Computed values

MnP-type MoAs(001) surface, film thickness 12.8 Å; DFT (PBEsol); ⟨d_NN⟩ 2.521 Å; height difference between the highest and lowest nuclei in the film 11.88 Å; min. internuclear distance 2.510 Å
Cd₃ZnTe₃Se [Amm2]; r2SCAN meta-GGA; formation energy per atom -0.60 eV/atom
Si₄Ge₃C [P4̄3m]; PET-OMAD-S (machine-learned potential); energy relative to the composition-weighted average of SiC and SiGe in their F4̄3m forms 223.2 meV atom⁻¹
Hg₂MgSeTe₂(100) surface [I4̄m2], film thickness 4.6 Å; DFT (PBE); surface energy per unit area 0.14 J/m^2
AgCuAl2 [P-6m2]; SevenNet-0 (machine-learned potential); bulk modulus B 99 GPa
PdNiGeSi(010) surface [P2₁/m], film thickness 6.9 Å; DFT (PBE); work function φ 4.58 eV
Au₂O₃(010) surface [Fdd2], film thickness 12.8 Å; DFT-LDA; E_vac − E_CBM 6.62 eV
chalcopyrite CuInSe₂, neutral copper on the selenium site (CuSe), 32-atom simulation cell, with respect to the elemental phases; MACE-MPA-0+D3(BJ) (machine-learned potential); formation energy 2.69 eV